DFT results

1. bare monoclinic HfO2(001), C atom (in C4H10Al; bonded to 3 H and C; one of 2 alike) of reacted AlEt3 (split into C4H10Al (on Hf and O) and C2H5 (on Hf)), coverage 0.95 per nm²: HSE06 ΔSCF on r²SCAN+rVV10 geometries (remark: not checked against measurements; the surface is metastable, as it has a lower form; other products may be lower) C 1s CLS (zero at C attached to 3 H and C in gas-phase AlEt3) -0.61 eV
2. 4H-SiC(11-20)/SiO2 interface structure, C atom (bonded to 1 C at 1.58 Å and 3 Si at 1.89 to 1.96 Å; 1.7 Å from the defect's centre; 3.7 Å into the 4H-SiC from the interface) at a Si vacancy (charge -1; spin moment 1 μB; 2.2 Å into the 4H-SiC from the interface) in a stack: PBEsol ΔSCF on HSE06 geometries (remark: atoms' shifts narrowly missed their lab check; one small model of the interface; the mean of any spin-split line; includes a wider rearrangement of the stack; atoms move off their sites) C 1s BE shift (reference: mean peak position inside defect-free 4H-SiC) 0.45 eV
3. Ru(0001) with 1 ML of H in fcc sites, C atom (in C8H21HfO4; bonded to 3 H and C; C-C 1.52 Å; one of 3 alike) of reacted Hf(OEt)4 (turned into C8H21HfO4 (with H from the slab, on Ru)), coverage 0.63 per nm²: r²SCAN ΔSCF on r²SCAN+rVV10 geometries (remark: not checked against measurements; other products may be lower) core-level C 1s binding-energy shift (relative to C bonded to 3 H and C in gaseous Hf(OEt)4, after adding the adsorbate-free surface's work function) -0.83 eV, initial-state part of the C 1s shift (relative to C bonded to 3 H and C in gaseous Hf(OEt)4, after adding the adsorbate-free surface's work function) 0.60 eV, final-state (screening) part of the C 1s shift (relative to C bonded to 3 H and C in gaseous Hf(OEt)4, after adding the adsorbate-free surface's work function) -1.43 eV
4. hydroxyl-terminated α-Al2O3(0001) at a bridging OH coverage of 15.3 nm⁻², C atom (in a molecule with no bond to the surface; bonded to H and 2 C; one of 5 alike) of intact adsorbed benzaldehyde, coverage 0.73 per nm²: PBEsol ΔSCF on r²SCAN+rVV10 geometries (remark: not checked against measurements; less sure, as electrons probably drifted into a level that the hole pulls down) core-level C 1s binding-energy shift (relative to C bonded to H and 2 C in gaseous benzaldehyde, a mean over 5 such atoms) -1.20 eV
5. bare W(110), C atom (bonded to H, 2 C and Ru; one of 2 alike) of intact adsorbed tricarbonyl(1,3-cyclohexadiene)ruthenium, coverage 0.88 per nm²: PBEsol ΔSCF on r²SCAN+rVV10 geometries (remark: not checked against measurements; partly dissociated, with a bond stretched by over 18%) core-level C 1s binding-energy shift (relative to C bonded to H, 2 C and Ru in gaseous Ru(chd)(CO)3, a mean over 2 such atoms, after adding the adsorbate-free surface's work function) -1.43 eV
6. OH-terminated α-cristobalite SiO2(101) bearing 4.9 single Si–OH groups per square nanometer, C atom (in a molecule with no bond to the surface; bonded to 3 H and N; one of 10 alike) of intact adsorbed Ta(NMe2)5, coverage 0.61 per nm²: PBEsol ΔSCF on r²SCAN+rVV10 geometries (remark: not checked against measurements; at best metastable, as a reacted form is lower) C 1s core-level shift referenced to C with 3 H neighbours and one N neighbour in Ta(NMe2)5 vapour -0.17 eV
7. adsorbate-free Rh(111), C atom (in C3H9Si; bonded to 3 H and Si; one of 3 alike) of the adsorbed product of the step SiMe3(NMe2) → SiMe3* + NMe2*, coverage 1.01 per nm²: r²SCAN ΔSCF on r²SCAN+rVV10 geometries (remark: not checked against measurements; the product may have lower forms) core-level C 1s binding-energy shift (relative to C bonded to 3 H and Si in gaseous SiMe3(NMe2), after adding the adsorbate-free surface's work function) -1.25 eV, initial-state contribution to ΔEB(C 1s), referred to the vacuum level by adding the adsorbate-free slab's work function, relative to the C site with one Si and 3 H neighbors in (CH3)3SiN(CH3)2(g) 0.96 eV, final-state contribution to the C 1s core-level shift relative to C bonded to 3 H and Si in gas-phase SiMe3(NMe2) (work function of the adsorbate-free surface added) -2.21 eV
8. (2×2)-O_fcc/Ir(111) at θ_O = 0.25, C atom (bonded to 3 H and Si; one of 3 alike) of intact adsorbed SiMe3(NMe2), coverage 0.98 per nm²: PBEsol ΔSCF on r²SCAN+rVV10 geometries (remark: not checked against measurements; at best metastable, as a reacted form is lower) core-level C 1s binding-energy shift (relative to C bonded to 3 H and Si in gaseous SiMe3(NMe2), after adding the adsorbate-free surface's work function) -0.15 eV